Simulation summary

orthorhombic In6Ag6Y (#71) by r2SCAN meta-GGA → EFG tensor eigenvalue Vzz for Y -0.76 ×10²¹ V/m², asymmetry parameter of the electric field gradient at Y 0.97
orthorhombic MoTi8Sb2 (#71) by r2SCAN meta-GGA → EFG tensor eigenvalue Vzz for Mo -16.1 ×10²¹ V/m², asymmetry parameter of the electric field gradient at Mo 0.07, size of the Mo NMR quadrupolar coupling CQ 8.56 MHz, highest nuclear quadrupole resonance frequency of molybdenum 2.56 MHz, EFG tensor eigenvalue Vzz for Sb 4.19 ×10²¹ V/m², asymmetry parameter of the electric field gradient at Sb 0.70